DFT results

crystal; space group; case; theory; remark; result
amorphous oxide with a metal composition of In:Ga:Zn = 5:1:6; -; "Zn atom (bonded to 4 O; to 5 O without the defect; 2.27 Å from the defect) at an O vacancy (charge 0; the missing O was bonded to 2 In, 1 Ga and 1 Zn; nearest metals Ga at 1.6 Å, In at 1.8 Å, Zn at 2.3 Å, In at 2.7 Å and In at 3.5 Å)"; r2SCAN meta-GGA; "such values missed their lab check; a learned potential made the glass"; "nuclear quadrupole coupling constant C_Q of ⁶⁷Zn 42.1 MHz; asymmetry parameter of the nuclear quadrupole interaction 0.73"
the reaction CH3C(CH)O* + O* → CH3C(C)O* + OH* on Mo(321); -; -; optB88-vdW//rev-vdW-DF2; not checked against measurements; ΔrE for separately adsorbed species 0.11 eV
bare Cu(111); -; "reaction [C4H9S]* + RuCp2 → C5H5* + [C4H9S]Ru(C5H5) (RuCp2 = bis(cyclopentadienyl)ruthenium) at a full inhibitor layer of butanethiol (bound by BuSH → C4H9S* + ½ H2; 6.1 per nm²), less one molecule per cell,, 1.48 nm² cell"; optB88-vdW//r2SCAN+rVV10; not checked against measurements; ΔE, separated reactants → separated products 2.89 eV
amorphous InGaZnO4; -; "O atom (neighbours Ga at 1.90 Å (which has 4 O), Ga at 1.90 Å (4 O), Zn at 2.09 Å (4 O), Zn at 2.20 Å (5 O); 2.72 Å from the defect) at an O vacancy (charge +2; the missing O was bonded to 1 Ga and 3 Zn; nearest metals Zn at 2.1 Å, Zn at 2.6 Å, Zn at 2.7 Å, Ga at 2.9 Å and In at 3.5 Å)"; LAK on r2SCAN geometries; "such values missed their lab check; a learned potential made the glass"; "C_Q (e²qQ/h) of ¹⁷O 3.68 MHz; asymmetry parameter of the nuclear quadrupole interaction 0.12"
a free-standing (110) film of 8 cation layers cut from monoclinic (P21/c) Hf0.5Zr0.5O2; -; Hf and Zr in alternate planes, with 4 H2O taken up on each face per 38 Å² cell; one-shot HSE06 on r2SCAN+rVV10 orbitals and geometries; "not checked against measurements; some molecules are loosely bound and turn easily; sensitive to the arrangement of H; the k-mesh can miss a band edge"; "bulk-based electron affinity of the surface with the higher vacuum level 2.01 eV; χ (bulk CBM, lower-E_vac side) 1.90 eV"
bare cubic TaN(100), distorted; -; "C atom (bonded to 3 H and C; one of 2 alike) of intact adsorbed iPrOH, coverage 0.65 per nm²"; r2SCAN ΔSCF on r2SCAN+rVV10 geometries; "not checked against measurements; the thin slab distorts; the surface is metastable, as it has a lower form; the slab is probably too thin, so it may be 0.4 eV off"; initial-state part of the C 1s shift (relative to C bonded to 3 H and C in gaseous iPrOH, after adding the adsorbate-free surface's work function) 0.77 eV
unsupported (100) nanosheet comprising 8 cationic layers of t-ZrO2 (P42/nmc); -; indexing cell 3.6 Å × 3.6 Å × 5.2 Å, H2O uptake of 1 per 37 Å² per side; one-shot HSE06 on r2SCAN+rVV10 orbitals and geometries; "not checked against measurements; it may have no barrier to the lower form; sensitive to the arrangement of H; only metastable; the k-mesh can miss a band edge"; average bulk-based EA of the two surfaces 1.69 eV
fluorinated anatase TiO2(101), with 5.2 terminal F and 5.2 bridging F per nm²; -; etch step *TiF2 + HF(g) → *TiF2-F + H (on 1 F) (HF splitting its H-F bond), 1.16 nm² cell; HSE06-D3(BJ)//r2SCAN+rVV10; not checked against measurements; "pre-reaction adsorption energy (negative = favorable) -0.20 eV; energy of the same dissociation (from the separated reactants to its lowest product found, which may be bonded otherwise than in the equation) 0.70 eV"
Ta adatom on free-standing O-doped 1H-TaS2 monolayer (one upper-face S replaced by O); -; at the saddle point for penetration through the sheet; rev-vdW-DF2; -; "height above the mid-plane of the sheet 1.00 angstrom; atoms-in-molecules (AIM) charge on Ta 1.72 e; Hirshfeld spin moment of Ta 0.00 Bohr magnetons; total magnetic moment 0 Bohr magnetons; shortest tantalum–oxygen distance 1.85 angstrom; shortest tantalum–sulfur distance 2.43 angstrom"
monoclinic HfO2; -; Si_Hf-Vac_Hf pair, charge -4, C1 symmetry, local vibrational mode: the 2nd highest of 3, mainly a stretch of O-Si; RPBE at r2SCAN's lattice; its lab check passed, but had no case like this; mode frequency (harmonic) 1006 1/cm
the aqueous reaction HCl + SiH(SiH3)3 → SiHCl(SiH3)2 + SiH4; -; undissociated molecules at 1 mol/L in pure water, no explicit solvent; PBE0-D3(BJ)/SMD//B3LYP-D4; checked against only a few measurements; ΔrG(25 °C) -60.8 kJ mol⁻¹
the reaction Al(C2H5)2* + TaI5* → Al(C2H5)2I* + TaI4* on Al-terminated Al3Ta(110); -; -; r2SCAN+rVV10//rev-vdW-DF2; "the same calculation in rev-vdW-DF2 missed its lab check; a lower minimum lies just before the saddle; further bonds break past the saddle; the top lies below the separated reactants or products"; activation barrier from reactants adsorbed at infinite separation -0.27 eV
fluorine-passivated Si(100)-2×1 surface with a single F on every dimer atom; -; "In atom (in C2H6In; bonded to 2 C, and to F of the surface) of reacted InMe3 (split into C2H6FIn (with F from the slab, with no bond to the surface) and CH3 (on Si)), surface coverage 0.85 nm⁻²"; r2SCAN ΔSCF on r2SCAN+rVV10 geometries; "its lab check passed, but had no case like this; its calibration, in a metal, may not carry over; other products may be lower"; In 3d5/2 core-electron binding energy (CEBE) from the adsorbate-free substrate's vacuum level on a scale anchored to one measured line 451.18 eV
half-Heusler MgPtSb; F-43m; -; GGA-PBEsol; not checked against measurements; "Sharvin conductance per unit area through the (001) plane 0.657 ×10¹⁵ S/m²; Sharvin conductance per unit area through the (110) plane 0.637 ×10¹⁵ S/m²; Sharvin conductance per unit area through the (111) plane 0.667 ×10¹⁵ S/m²; orientation-averaged ballistic conductance per unit area 0.654 ×10¹⁵ S/m²"
NH2/OH/NH-terminated amorphous Si2N2O (1.7, 3.4 and 3.4 groups/nm², respectively); -; reaction PH3 → PH2* + H* (with the H going to the surface's N or O, opening one of the surface's Si-N bonds), 1.18 nm² of surface per supercell; optB88-vdW//r2SCAN+rVV10; "not checked against measurements; its edge-sharing tetrahedra may be unusually reactive; one patch of a glass that a learned potential made; the slab has a lower form"; adsorbed-product state energy with respect to the isolated reactants 0.11 eV
Ni atom at an interstitial site inside a suspended 2H-WS2 monolayer; -; -; HSE06 hybrid DFT; "the same atoms are lower as another defect; such values missed their lab check"; "(+1/0) thermodynamic transition level above the valence band edge 0.28 eV; donor ionization energy (+1/0) 2.08 eV; (+1/0) transition level referenced to vacuum -5.83 eV"